DFT results

crystal, symmetry, case, functional, remark, result
perovskite-phase SrTiO3 with Nb occupying 1 of the Ti sites and N occupying 1 of the O sites in 4 formula units, -, "stress-free P4 cell, most stable ordering found, pseudocubic frame with a ≤ b ≤ c", PBEsol on r²SCAN+rVV10 geometries, not checked against measurements, mean Born effective charge of Sr along a 2.52 e; mean Born effective charge of Sr along b 2.52 e; mean Born effective charge of Sr along c 2.59 e; mean Born effective charge of Ti along a 7.08 e; mean Born effective charge of Ti along b 7.08 e; mean Born effective charge of Ti along c 6.42 e
adsorbate-free rutile-type TiO2(110), -, "reaction Ti(HCOO)2* + HCOOH(g) → Ti(HCOO)3* + H* (on O) at a top Ti atom (originally bonded to 5 O), surface unit cell of 1.15 nm²", ωB97M-V//r²SCAN+rVV10, not checked against measurements; a state may be metastable; sensitive to the slab's thickness, reaction energy of the ligand's uptake -0.65 eV
the reaction CH3N(C)CH2CNCH3* + O* → CH3N(C)CH2CNCH2* + OH* on Ni(111), -, -, harmonic transition-state theory on rev-vdW-DF2, this method missed its lab check on barriers, "log10 of the forward rate constant in s⁻¹ (200 °C, per site at unit coverages) 1.5; log10 of the forward rate constant in s⁻¹ (300 °C, per site at unit coverages) 3.5; log10 of the forward rate constant in s⁻¹ (400 °C, per site at unit coverages) 4.9; log10 of the backward rate constant in s⁻¹ (300 °C, per site at unit coverages) 8.8"
alpha-quartz silicon(IV) oxide, "P3221, trigonal", "interstitial Si (Si_i), charge +2, atom: Si with 4 O at 1.58 to 1.78 Å, part of the defect", HSE06 ΔSCF on r²SCAN geometries, such values missed their lab check; the frozen core may make Si's shifts 10 to 20% too large, core-level Si 2p binding-energy shift (relative to the perfect crystal) 2.35 eV